First-principles data

Calculations on Zr2GeAs3 (space group P-4m2, tetragonal) with rSCAN yield a density of electronic states g(E) within roughly 0.2 eV on either side of the Fermi level of 0.307 states/eV per atom.
Calculations on Mo4Ti3 (space group I4/mmm, tetragonal) (at 2.5 GPa) with DFT-PBEsol yield a density of electronic states g(E) within roughly 0.2 eV on either side of the Fermi level of 1.059 states/eV per atom.
Calculations on Ca2CoZnO6 (space group C2/m) (on the lattice of Ca2IrZnO6) with DFT (LDA) yield a density of electronic states g(E) within roughly 0.2 eV on either side of the Fermi level of 0.575 states/eV per atom, a spin polarization near the Fermi level of -93.82 % and a largest on-site spin moment of 1.430 μ_B.
With revTPSS, we obtain for MnCoY2CSi2 (space group Cm, monoclinic) a density of electronic states g(E) within roughly 0.2 eV on either side of the Fermi level of 0.472 states/eV per atom.
With BEEF-vdW, we obtain for RhMo3 (space group Pm-3n, cubic) (+0.75% biaxial strain in the (110) plane) a density of electronic states g(E) within roughly 0.2 eV on either side of the Fermi level of 1.370 states/eV per atom, a strain energy per atom of 1.858 meV/atom and an average in-plane normal stress (+ tensile, − compressive) of 2.755 GPa.
With DFT (LDA), we obtain for HfSn2S4Se2 (space group C2/m, monoclinic) (on the lattice of Sn2PtS4Se2) a density of electronic states g(E) within roughly 0.2 eV on either side of the Fermi level of 0.097 states/eV per atom.
Calculations on ReVS4 (space group R3m) with DFT (LDA) yield a density of electronic states g(E) within roughly 0.2 eV on either side of the Fermi level of 0.805 states/eV per atom.
With vdW-DF-C09, we obtain for WPd4 (space group I4/m) (remark: doubtful: the average over energy may be far from the value at the Fermi level itself, and can even change the other way) a density of electronic states g(E) within roughly 0.2 eV on either side of the Fermi level of 0.752 states/eV per atom.